Computed values

CaHf3O6F2 (P2/c) | r2SCAN+rVV10 | computed Eg^dir 4.62 eV
YCoO3 (Pnma) | DFT-HSE06 | computed Eg^dir 3.20 eV
BaMg2N2 (P-3m1) | DFT-r2SCAN | computed Eg^dir 1.64 eV
KAuF4 (Pm-3m) | DFT-r2SCAN | computed Eg^dir 3.18 eV
AuPS4 (C2/m) | DFT-HSE06 | computed Eg^dir 2.45 eV
Li3TlO3 (P21/c) | HSEsol | computed Eg^dir 2.27 eV | computed fundamental gap including spin–orbit effects 2.24 eV | ρ 6.50 g/cm^3 | energy relative to competing phases 27 meV/atom
As2S3 (P63cm) | r2SCAN+rVV10 | computed Eg^dir 2.24 eV [experimental value: As2S3 (phase not stated): smallest direct gap 2.8 eV (single crystal, absorption)]
RuSb2Te (P-1) | DFT-HSE06 | computed Eg^dir 0.58 eV [experimental value: RuSb2Te (skutterudite, Im-3): band gap 1.2 eV]
La2AlO3N (I4mm) | r2SCANh | computed Eg^dir 2.20 eV | ρ 6.75 g/cm^3 | energy relative to competing phases 44 meV/atom
YAcSeS2 (Cmc21) | DFT-HSE06 | computed Eg^dir 2.13 eV
Be4MnSe5 (I-4) | DFT-r2SCAN | computed Eg^dir 2.80 eV
Rb2VCl4 (I4/mmm) | r2SCAN+U | computed Eg^dir 2.97 eV
dolomite (CaMg(CO3)2) | PBE0 | computed Eg^dir 8.52 eV | ρ 2.85 g/cm^3 | energy relative to competing phases -4 meV/atom [experimental value: density 2.85 g/cm³ (dolomite)]
Ca2CrVO6 (P21) | r2SCAN+U | computed Eg^dir 1.06 eV
K3BaCu7S6 (C2/m) | DFT-r2SCAN | computed Eg^dir 0.35 eV
NiCoF6 (P-1) | r2SCAN+U | computed Eg^dir 1.35 eV
CsTl4BrF4 (P4mm) | DFT-HSE06 | computed Eg^dir 3.22 eV
K2NiBr6 (Fm-3m) | DFT-HSE06 | computed Eg^dir 0.77 eV
Cs2ThO3 (Cmc21) | DFT-HSE06 | computed Eg^dir 4.11 eV
MgV2O4 (Imma) | r2SCAN+U | computed Eg^dir 1.30 eV
Bi2Si2O7 (P21/c) | DFT-r2SCAN | computed Eg^dir 3.22 eV
LiRaSF (P4/nmm) | DFT-HSE06 | computed Eg^dir 4.73 eV | ρ 5.58 g/cm^3 | energy relative to competing phases 42 meV/atom
PdICl (P-1) | DFT-HSE06 | computed Eg^dir 1.96 eV
RbHg2F3 (P4/mmm) | DFT-HSE06 | computed Eg^dir 2.90 eV | ρ 6.74 g/cm^3 | energy relative to competing phases 143 meV/atom
Ra2BaPtTe2 (P-3m1) | DFT-r2SCAN | computed Eg^dir 1.87 eV
HgSi2F6 (P21/c) | DFT-HSE06 | computed Eg^dir 4.91 eV
Pb2PtI6 (P21/c) | DFT-HSE06 | computed Eg^dir 2.62 eV
RbPaS3 (I4/mcm) | DFT-HSE06 | computed Eg^dir 2.11 eV
LuGeCl7 (R-3) | HSEsol | computed Eg^dir 6.07 eV | ρ 2.31 g/cm^3 | energy relative to competing phases 1 meV/atom
Cs2ThF6 (Imm2) | DFT-HSE06 | computed Eg^dir 7.54 eV | ρ 4.61 g/cm^3
K2BiTaO6 (P4/mbm) | DFT-HSE06 | computed Eg^dir 0.61 eV
CsNa5O3 (P4/nmm) | DFT-PBE | computed Eg^dir 1.16 eV